First-principles data

G0W0 from r2SCAN predicts that Ag3VO4 (space group C2/c) (at the r²SCAN equilibrium geometry) has a calculated band gap E_g of 2.19 eV. r2SCAN+rVV10 predicts that the 197Au Mössbauer spectrum of Sr6Au2NS (space group P21/c) has an electric quadrupole splitting at the gold nucleus of -1.66 mm/s, a zz component of the Au electric-field-gradient tensor in its principal axis system of -14.3 ×10²¹ V/m² and an asymmetry parameter of the electric field gradient at Au of 0.76. r2SCAN predicts that the 197Au Mössbauer spectrum of Au2Ga2Sn (space group P63/mmc) has an electric quadrupole splitting at the gold nucleus of -0.46 mm/s, a zz component of the Au electric-field-gradient tensor in its principal axis system of -4.34 ×10²¹ V/m² and an asymmetry parameter of the electric field gradient at Au of 0.00. r2SCAN gives MgIrGa (space group I4mm) a ΔE_hull of 89 meV/atom. r2SCAN+SOC predicts that CuTcCl6 (space group C2/m) has a magnetocrystalline anisotropy energy of 0.25 meV per magnetic atom. r2SCAN+SOC predicts that CaMnNiAs2 (space group I-4m2) has a m_orb(Mn) for M ∥ c of 0.015 μ_B, a m_orb(As) for M ∥ c of 0.001 μ_B, an orbital magnetic moment of manganese with spins along the a axis of 0.017 μ_B and an orbital magnetic moment of arsenic with spins along the a axis of 0.003 μ_B. r2SCAN gives the 197Au Mössbauer spectrum of Nb4AuGeC2 (space group P-6m2) an electric quadrupole splitting at the gold nucleus of -3.73 mm/s, a zz component of the Au electric-field-gradient tensor in its principal axis system of -35.2 ×10²¹ V/m² and an asymmetry parameter of the electric field gradient at Au of 0.00. r2SCAN with HSE06 band edges predicts that a substitutional Nb impurity at the Zn site in ZnInGaO4 (space group R3m) (at the allowed chemical potentials that minimize its formation energy) (remark: further charges may be stable) has a defect formation energy at the valence band maximum (q = +3) of -7.14 eV and a defect formation energy at the valence band maximum (q = +2) of -4.56 eV.